Calculations on a N-for-O substitution adjacent to a Si-for-Zr substitution in m-zirconium oxide (charge +2, spin 1/2, on the O site with 3 Zr at a mean 2.09 Å, about C1 symmetry, nucleus: O with 1 Si at 1.71 Å and 2 Zr at 2.16 to 2.21 Å, 2.38 Å from the atom with the most spin) with r²SCAN on HSE06 geometries yield a ¹⁷O quadrupole coupling constant of -3.54 MHz and a site spin magnetisation (Voronoi-cell integration) of 0.043 electrons.